First-principles data

Within DFT-PBE, C2 N4 Nb3 Zr3 in P4mm, tetragonal is found to have a density of states N(E) averaged over approximately EF ± 0.4 eV of 0.363 states/eV per atom.
Within DFT-PBE, ordered Zn0.5Cd0.5Te in R3m, rhombohedral is found to have a ρ_calc of 5.526 g/cm³, a mean NN distance of 2.719 Å, a unit-cell edge length a of 4.506 Å, a length of lattice vector c of 22.20 Å and a mean distance between the zinc site and the 4 closest atoms of 2.712 Å.
Within rev-vdW-DF2, Ge1 Mg1 Te3 in Pm, monoclinic (biaxial ε∥ = +1.2%, (001) plane) is found to have a calculated smallest valence-to-conduction band gap at the same k-point of 0.378 eV.
cubic Li2S ((110) in-plane biaxial strain of +3.6%, no out-of-plane cell relaxation) was studied in revPBE+D3(BJ), where its strain energy equals 12.76 meV per atom and its half-trace of the in-plane stress tensor (compression negative) equals 3.788 GPa.